- SiC (polytype 4H, P63mc) with 7.6×10²⁰ cm⁻³ of Mn impurities at 1.56% occupancy of the Si sublattice, periodic array of neutral dopants, site beside 4 C (quasi-cubic), at the undoped r2SCAN lattice, site symmetry 3m, no spin-orbit coupling: HSE06 on r²SCAN geometries (remark: not checked against measurements; another form is close in energy, and other methods may prefer it) calculated mean E − E_VBM of the lowest majority-spin Mn d level in the gap 1.16 eV, calculated bottom of the lowest majority-spin Mn d level in the gap (above the valence band edge) 1.16 eV, calculated top of the lowest majority-spin manganese d state in the gap, referenced to the valence band top 1.16 eV, occupancy of the lowest-energy majority-spin Mn d level within the gap 100 %, share on Mn of the lowest majority-spin Mn d level in the gap 41 %